Simulation summary

In₂Cu₂BiSb in P4̄m2, at a pressure of 2 GPa | r²SCAN | lattice parameter along the a axis: 4.565 Å | unit cell dimension c: 6.428 Å | density: 8.522 g/cm3 | nearest-neighbor distance averaged over all atoms: 2.775 Å | d_min(In–first shell): 2.742 Å | longest In bond length in the first coordination shell: 3.228 Å